Simulation summary

BaWAs3 in C2/m, at 1.5 GPa by DFT (r2SCAN) => near-Fermi-level density of states (DOS, window half-width ≈ 0.2 eV) 0.341 states/eV per atom
dihafnium silicide in No. 140 by LDA (VWN) => near-Fermi-level density of states (DOS, window half-width ≈ 0.2 eV) 0.425 states/eV per atom
TaCuGeSi in No. 129 by optB88-vdW => near-Fermi-level density of states (DOS, window half-width ≈ 0.2 eV) 0.234 states/eV per atom
Ti2InC in No. 160 by HSE12s => near-Fermi-level density of states (DOS, window half-width ≈ 0.2 eV) 0.228 states/eV per atom, Fermi velocity averaged over the Fermi surface 5.777 10⁵ m/s
Pt3Ni2Cu in No. 123 by DFT (PBEsol) => near-Fermi-level density of states (DOS, window half-width ≈ 0.2 eV) 1.287 states/eV per atom, spin polarization around the Fermi energy -37.49 %, Hill shear modulus 93.94 GPa, modulus of elasticity (Hill average) 249.6 GPa, C11 395.2 GPa, C12 156.1 GPa
MoVS2Se2 in No. 156, at p = 1 GPa by r²SCAN+D3(BJ) => near-Fermi-level density of states (DOS, window half-width ≈ 0.2 eV) 0.144 states/eV per atom, spin polarization around the Fermi energy -64.22 %, largest atomic spin magnetic moment 0.972 Bohr magnetons
W2AlSi3 in No. 99 by DFT (LDA) => near-Fermi-level density of states (DOS, window half-width ≈ 0.2 eV) 0.345 states/eV per atom
LaSc3S4 in No. 221, biaxial ε∥ = +1.5%, (001) plane by WC => near-Fermi-level density of states (DOS, window half-width ≈ 0.2 eV) 0.585 states/eV per atom, strain energy per atom 6.753 meV per atom, average in-plane stress (tensile positive) 3.573 GPa
Hf2TiS2Se4 in P3m1, -4.5% biaxial strain in the (0001) plane by r²SCAN+rVV10 => near-Fermi-level density of states (DOS, window half-width ≈ 0.2 eV) 0.157 states/eV per atom
Hf2NbZn in P4/mmm by rSCAN => near-Fermi-level density of states (DOS, window half-width ≈ 0.2 eV) 1.084 states/eV per atom, Fermi velocity averaged over the Fermi surface 3.667 10⁵ m/s
TaW5 in No. 65, uniaxial [001] strain of -1.2% by r²SCAN+D3(BJ) => near-Fermi-level density of states (DOS, window half-width ≈ 0.2 eV) 0.338 states/eV per atom, strain energy per atom 2.647 meV per atom, uniaxial stress (tension positive) -4.462 GPa
Sc3GaP4 in No. 6 by DFT (r2SCAN) => near-Fermi-level density of states (DOS, window half-width ≈ 0.2 eV) 0.058 states/eV per atom
layered LiMoO2 in No. 166, at p = 6 GPa by DFT (LDA) => near-Fermi-level density of states (DOS, window half-width ≈ 0.2 eV) 0.229 states/eV per atom, Fermi velocity averaged over the Fermi surface 6.862 10⁵ m/s
gamma-molybdenum monocarbide in No. 187, biaxial ε∥ = -1%, (0001) plane by HSE03 => near-Fermi-level density of states (DOS, window half-width ≈ 0.2 eV) 0.164 states/eV per atom, Fermi velocity averaged over the Fermi surface 6.234 10⁵ m/s, strain energy per atom 5.702 meV per atom, average in-plane stress (tensile positive) -9.193 GPa
In3P2 in No. 166 by MS-B86bl => near-Fermi-level density of states (DOS, window half-width ≈ 0.2 eV) 0.234 states/eV per atom
ordered BaZn0.5Cd0.5 in No. 225 by hybrid DFT (HSE06) => near-Fermi-level density of states (DOS, window half-width ≈ 0.2 eV) 0.649 states/eV per atom, Fermi velocity averaged over the Fermi surface 5.561 10⁵ m/s
Hf2CrN3 in Immm by hybrid DFT (HSE06) => near-Fermi-level density of states (DOS, window half-width ≈ 0.2 eV) 0.171 states/eV per atom, spin polarization around the Fermi energy -11.83 %, largest atomic spin magnetic moment 2.929 Bohr magnetons
Pt5Li in No. 123 by MS1 => near-Fermi-level density of states (DOS, window half-width ≈ 0.2 eV) 1.299 states/eV per atom
MgMoRh2 in No. 123 by WC => near-Fermi-level density of states (DOS, window half-width ≈ 0.2 eV) 0.699 states/eV per atom
HfPdCuSn in No. 216 by BLYP => near-Fermi-level density of states (DOS, window half-width ≈ 0.2 eV) 0.408 states/eV per atom, Fermi velocity averaged over the Fermi surface 6.155 10⁵ m/s, Hill shear modulus 15.60 GPa, modulus of elasticity (Hill average) 44.71 GPa, C11 114.6 GPa, C12 109.0 GPa
CrCuTe4 in P2/m, -3% biaxial strain in the (100) plane by DFT (LDA) => near-Fermi-level density of states (DOS, window half-width ≈ 0.2 eV) 0.447 states/eV per atom, spin polarization around the Fermi energy -22.47 %, largest atomic spin magnetic moment 2.624 Bohr magnetons
zirconium mononitride in No. 189 by revTPSS => near-Fermi-level density of states (DOS, window half-width ≈ 0.2 eV) 0.690 states/eV per atom
Sc2SiTe in R3m by DFT (r2SCAN) => near-Fermi-level density of states (DOS, window half-width ≈ 0.2 eV) 0.211 states/eV per atom, Fermi velocity averaged over the Fermi surface 4.140 10⁵ m/s, direction-averaged ωp 2.066 eV, ħω_p,ab 1.831 eV, Drude plasma energy ħω_p along the c axis 2.468 eV, direction-averaged resistivity scaling figure of merit (ρ0λ) 57.64 10⁻¹⁶ Ω m²
IrRh4Al5 in No. 83 by DFT (PBEsol) => near-Fermi-level density of states (DOS, window half-width ≈ 0.2 eV) 0.288 states/eV per atom, Hill shear modulus 110.2 GPa, modulus of elasticity (Hill average) 283.2 GPa, C11 362.0 GPa, C12 135.9 GPa, C13 159.8 GPa
L12 PtPd3 in No. 221 by optB86b-vdW => near-Fermi-level density of states (DOS, window half-width ≈ 0.2 eV) 1.921 states/eV per atom
ZrMoCo4 in F-43m by r²SCAN+rVV10 => near-Fermi-level density of states (DOS, window half-width ≈ 0.2 eV) 1.577 states/eV per atom
tungsten mononitride in No. 8 by revTPSS => near-Fermi-level density of states (DOS, window half-width ≈ 0.2 eV) 0.125 states/eV per atom
Hf3VCN3 in I4mm by hybrid DFT (HSE06) (remark: not the ground state) => near-Fermi-level density of states (DOS, window half-width ≈ 0.2 eV) 0.109 states/eV per atom, spin polarization around the Fermi energy -57.95 %, largest atomic spin magnetic moment 2.052 Bohr magnetons
LuRuSn in No. 129, keeping the LaRuSn lattice by LAK => near-Fermi-level density of states (DOS, window half-width ≈ 0.2 eV) 0.703 states/eV per atom
titanium monoselenide in No. 194, uniaxial [0001] strain of -1% by hybrid DFT (HSE06) => near-Fermi-level density of states (DOS, window half-width ≈ 0.2 eV) 0.377 states/eV per atom, Fermi velocity averaged over the Fermi surface 2.901 10⁵ m/s, strain energy per atom 1.294 meV per atom, uniaxial stress (tension positive) -2.205 GPa
molybdenum diarsenide in No. 227 by DFT (r2SCAN) => near-Fermi-level density of states (DOS, window half-width ≈ 0.2 eV) 0.681 states/eV per atom
Mn5Ge in No. 164 by WC => near-Fermi-level density of states (DOS, window half-width ≈ 0.2 eV) 1.291 states/eV per atom, spin polarization around the Fermi energy -25.00 %, largest atomic spin magnetic moment 3.132 Bohr magnetons